Simulation summary

Task: estimate the GGA-PBEsol result for hexagonal MgHg2Se3 (#186).
Answer: softest optical mode frequency at q = 0 (negative if unstable) 15.75 1/cm, lattice thermal conductivity (κxx + κyy + κzz)/3 at room temperature 1.156 W m-1 K-1, lattice thermal conductivity perpendicular to the c axis at room temperature 1.356 W m-1 K-1 and directionally averaged lattice thermal conductivity at room temperature without isotope scattering 1.168 W m-1 K-1

Task: estimate the PET-OMat-S (machine-learned potential) result for tetragonal Zr3Cu (#123).
Answer: softest optical mode frequency at q = 0 (negative if unstable) 109.5 1/cm

Task: estimate the GGA-PBEsol result for tetragonal Ca3Ga2O6 (#139) (at a pressure of 6 GPa).
Answer: softest optical mode frequency at q = 0 (negative if unstable) 89.47 1/cm, one-third of the trace of the high-frequency dielectric tensor 4.069, directionally averaged long-wavelength refractive index 2.017 and double refraction (ne − no) -0.043

Q: What does GGA-PBEsol give for trigonal ordered Cs0.5K0.5ZnP (#164)?
A: The softest optical mode frequency at q = 0 (negative if unstable) is 52.03 1/cm.

Task: estimate the Stillinger-Weber (force field) result for orthorhombic ordered HgS0.75Te0.25 (#38).
Answer: softest optical mode frequency at q = 0 (negative if unstable) 45.47 1/cm

Task: estimate the r²SCAN result for tetragonal MgAg2SiSe4 (#121).
Answer: softest optical mode frequency at q = 0 (negative if unstable) 38.70 1/cm

Task: estimate the r²SCAN result for orthorhombic NbRuIrCo (#47) ((001) in-plane biaxial strain of -0.8%).
Answer: softest optical mode frequency at q = 0 (negative if unstable) 146.6 1/cm

Q: What does PET-MAD-S 1.6+D3(BJ) (machine-learned potential) give for trigonal AlAsSiSe (#156) (-1% uniaxial strain parallel to [11-20])?
A: The softest optical mode frequency at q = 0 (negative if unstable) is 70.89 1/cm.

Task: estimate the r²SCAN result for tetragonal ordered In0.5Al0.5P0.75As0.25 (#115).
Answer: softest optical mode frequency at q = 0 (negative if unstable) 54.07 1/cm

Q: What does PET-MAD-S 1.6 (machine-learned potential) give for tetragonal Fr5CuO2Te (#123)?
A: The softest optical mode frequency at q = 0 (negative if unstable) is 17.15 1/cm.

Q: What does SevenNet-0 (machine-learned potential) give for hexagonal Nb4ZnSnC2 (#187)?
A: The softest optical mode frequency at q = 0 (negative if unstable) is 46.07 1/cm.

Task: estimate the GGA-PBEsol result for trigonal SnSi6C (#156).
Answer: softest optical mode frequency at q = 0 (negative if unstable) 48.05 1/cm